First-principles data

At the HSE06 level, Rb2TeSeS4 (P1, no. 1) (uniaxially strained by +2.4% along [001], zero transverse strain) shows a calculated smallest direct gap of 1.977 eV, a ΔE vs. the undeformed cell of 1.147 meV per atom and a uniaxial stress (+ tensile, − compressive) of 0.428 GPa. According to AM05, MnBPb (P21/m, no. 11) (up-down-up-down spin configuration) has a net magnetization of 0.00 μB per atom. According to PET-OMat-S (machine-learned potential), Ca2NiZn2 (Immm) (remark: without LO-TO splitting) has an ω_max(Γ) of 209 cm⁻¹. At the DD-r²SCANH level, Cs2NiTe2 (C2/m, no. 12) shows a calculated smallest direct gap of 2.237 eV. At the PBEsol level, La2TaNbO8 (P2) (+2.25% shear strain between [100] and [010]) shows an electron effective mass m* of 2.32 m0. According to HSE06, LiAgTlAlS4 (I-4) has a calculated smallest direct gap of 2.299 eV. According to SOGGA, TiV2CrN4 (P2/m) has a N(E) within ~0.4 eV of EF of 0.681 states/eV per atom, a spin polarisation near the Fermi level of 21.04 % and a highest spin moment of any atom of 1.992 Bohr magnetons. At the PBEsol level, Ta5Rh4Co (P4/mmm) shows a cell volume per atom of 15.0 Å^3/atom.